Simulation summary

[ωB97M-V//ωB97X-D3(BJ)] gas-phase reaction between CrO2Cl2 and H2 yielding the addition product Cr(OH)2Cl2 (remark: not checked against measurements): singlet TS enthalpy relative to isolated reactants (T = 298 K) = 127.8 kJ/mol
[rev-vdW-DF2] reaction Rh(C2H4)(acac)* → Rh(acac)* + C2H4* on Rh(211), acac: acetylacetonate (remark: this method puts whole depositions too far uphill): reaction energy with each species adsorbed separately = -0.40 eV
[rev-vdW-DF2] Ni4 cluster adsorbed on graphene, most stable configuration found, no reaction with the surface (remark: the same calculation in r2SCAN+rVV10 missed its lab check): −E_form per atom of the adsorbed cluster, relative to isolated adatoms (positive = stable) = 1.14 eV, E_(N−1) + E1 − EN (adsorbed clusters and isolated adatom) = 1.89 eV, E_form per atom (vs. bulk metal) = 2.18 eV, splitting energy into 2-atom + 2-atom adsorbed clusters = 2.80 eV
[rev-vdW-DF2] hexagonal Co (No. 194): cohesive energy = 5.17 eV per atom [experiment: Co (hcp, P63/mmc): cohesive energy 102 kcal/mol, or 4.42 eV per atom (heat of sublimation)]
[RPBE] single Ni vacancy on Si-terminated NiSi(101) (MnP type), most stable rearrangement of the surface atoms found with 1×1 periodicity (remark: the same calculation in r2SCAN missed its lab check on pure metals' adatoms; a lower path may exist; may depend on the cell's size; this form of the face wouldn't be stable in equilibrium): migration barrier parallel to [010] = 1.63 eV, migration energy perpendicular to [010] = 2.02 eV
[PBE0-D3(BJ)/SMD//B3LYP-D4] aqueous cleavage of the Si-N bond of Si(NH2)2-NH in the ring Si(NH2)2NH(SiH2NH)2 (a cluster model of silicon nitride) by water, +3 explicit H2O, pure H2O, associative (remark: this method missed its lab check; in ωB97M-V/SMD it lies below a neighboring minimum, so is no barrier from that side): ΔG(isolated reactants → TS3) at 25 °C with Si-N bond breaking and H transfer in TS3 = 22.7 kJ/mol
[LC-ωPBE-D3(BJ)/SMD//B3LYP-D4] cleavage of the Ga–O bond by H3PO4 in water for the GaF2(H2O)-OGa(OH)2(H2O) cluster model of Ga2O3, extra explicit waters: 3, etchant: 1 M, path: new group binds to the metal first (remark: this method missed its lab check; the metal has fewer neighbors than in many solids, so may react far more easily than its film; the metal may hold too few waters; ωB97M-V's barriers on metals are below measured ones; forms with a further bridge, which can be much lower, were left out): ΔG‡(25 °C, largest rise from reactants or any earlier minimum) = 40.9 kJ/mol, log10(k_Eyring/s⁻¹) per bond at 25 °C with 1 mol/L etchant = 5.6
[HSE06 ΔSCF on r2SCAN geometries] amorphous form of InGaZnO4, O atom (neighbours Ga at 1.90 Å (which has 4 O), Zn at 2.14 Å (4 O), In at 2.18 Å (4 O), Zn at 2.22 Å (4 O); 2.51 Å from the defect) at an O vacancy (charge +2; the missing O was bonded to 1 Ga and 3 Zn; nearest metals Zn at 2.1 Å, Zn at 2.1 Å, Ga at 2.1 Å, Zn at 2.3 Å and Ga at 3.1 Å) (remark: not checked against measurements; a learned potential made the glass; without the cell's charged background, about 0.2 eV higher per unit of positive charge): EB(O 1s) − ⟨EB(O 1s, defect-free film)⟩ = 0.89 eV